According to r²SCAN, an O atom (bonded to 2 In and 1 Ga; 3.02 Å from the defect) at an O vacancy holding one H (charge +1; as H on metal; the missing O was bonded to 1 Ga and 3 Zn; nearest metals Ga at 1.8 Å, Zn at 1.9 Å, Zn at 2.9 Å, Zn at 3.1 Å and Ga at 3.3 Å) in amorphous InGaZnO4 quenched at 3 K/ps (remark: not checked against measurements; a learned potential made the glass; includes a lasting rearrangement of the glass; without the cell's charged background, about 0.2 eV higher per unit of positive charge; with the core hole its sign may differ) has an initial-state O 1s binding-energy shift (relative to its element's mean in the defect-free film) of -0.28 eV and an initial-state O 1s binding-energy shift (relative to the same atom without the defect) of 0.08 eV.